Calculated properties

With r2SCAN+rVV10, we obtain for the (101) surface plane of monoclinic PN9S (space group P2_1/c) a surface energy γ of 0.13 J m-2.